Calculated properties

silicon dangling bond with two Si neighbors and one O neighbor, near the interface between Si(001) and SiO2, distance from interface 1 into the Si: 1.3 Å by DFT-HSE06 (remark: one site in one model; one charge is only metastable; this method failed its lab check) → transition level above valence band of Si (0/-1) 1.22 eV